First-principles data

According to SevenNet-0 (machine-learned potential), Ba2PdCuP2 in P-6m2 (remark: without LO-TO splitting) has a highest Γ-point phonon frequency of 174 cm-1. At the PET-OMAD-S (machine-learned potential) level, TaNb2Si2 in P4/mbm (remark: without LO-TO splitting) shows a highest Γ-point phonon frequency of 454 cm-1.